monoclinic Sc₂Ta₂AuAg intermetallic in Cm, No. 8 was studied in SevenNet-0 (machine-learned potential), where its formation enthalpy equals -0.21 eV per atom. A freestanding sheet of PtSSe was studied in DFT (LDA) (remark: doubtful: it includes the strain energy of another functional's geometry), where its formation enthalpy equals -0.37 eV per atom. tetragonal Zn₂STe in P4̄m2, No. 115 was studied in SevenNet-l3i5 (machine-learned potential), where its formation enthalpy equals -0.59 eV per atom. Within SevenNet-l3i5 (machine-learned potential), tetragonal Pb₂Sn₂Se₂TeS in P4/mmm, No. 123 (1 + 1 superlattice) is found to have a formation enthalpy of -0.43 eV per atom. A freestanding sheet of BiSbSTe₂ was studied in PBE+D3(BJ), where its formation enthalpy equals -0.13 eV per atom. Within MACE-MPA-0+D3(BJ) (machine-learned potential), BiAlO3 in R3m is found to have a formation enthalpy of -2.33 eV per atom. Within DFT-PBEsol, Ni2SeS in R3m (1 + 1 superlattice) is found to have a formation enthalpy of -0.40 eV per atom. Within DFT-PBE, FeCoNi in I4mm (remark: doubtful: it includes the strain energy of another functional's geometry) is found to have a formation enthalpy of 0.01 eV per atom. Within DFT-PBE, monoclinic PdNiGeSi in Pm, No. 6 (remark: doubtful: it includes the strain energy of another functional's geometry) is found to have a formation enthalpy of -0.42 eV per atom. rhombohedral PbSiGe₂ in R3m, No. 160 was studied in PET-OMAD-S (machine-learned potential), where its formation enthalpy equals 0.23 eV per atom. orthorhombic TaVCo₆ intermetallic in Cmmm, No. 65 (1 + 1 superlattice) was studied in PW91 (remark: doubtful: it includes the strain energy of another functional's geometry), where its formation enthalpy equals -0.12 eV per atom. Within DFT-r2SCAN, GdPtBi in F-43m (remark: doubtful: it includes the strain energy of another functional's geometry) is found to have a formation enthalpy of -1.12 eV per atom.